Simulation summary

Within optB88-vdW, an atomically thin sheet of NbYSe$_{4}$ (space group P2/m) (2 layers) is found to have a theoretical electronic band gap of 0.0 eV.

Within DFT-LDA, a (11$\bar{2}$0)-oriented PdNi surface (space group R$\bar{3}$m) (3.9 Å film) is found to have a DOS near E$_{F}$ (about ±0.2 eV) of 1.898 states/eV per atom, a degree of spin polarisation around E$_{F}$ of -74.21 % and a maximum spin magnetic moment on a single atom of 0.916 Bohr magnetons.